At the HSE06 level, Zn3AsI3 (Cmc21, #36) shows a calculated least direct gap of 2.59 eV. According to r2SCAN, the (0001) facet of rocksaline MgWN2 has an ionization potential of 3.68 eV. At the PBE level, the (001) facet of BaSrAgSi (Pmmn, #59) shows a surface energy of 0.21 J/m². According to HSE06, monoclinic Li2SnO3 (C2/c, #15) has a calculated band gap of 5.09 eV. At the r2SCAN+rVV10 level, Ba2IrPtGa2 (P4mm, #99) shows an energy of formation of -0.62 eV per atom. At the r2SCAN+rVV10 level, the (001) facet of ZrNBr (Pmmn, #59) shows a surface energy of 0.12 J/m². According to DD-r2SCANH with spin-orbit coupling, 2H-CdI2 has an excess of the least direct gap over the band gap by DD-r2SCANH of 0.36 eV. At the r2SCAN+rVV10 level, KSiN2H (Pca21, #29) shows an energy of formation of -0.84 eV per atom.